Computed values

Crystal, Symmetry, Method, ΔH_f [eV/atom]
HfPd3Si4, Pm, PBEsol, -0.47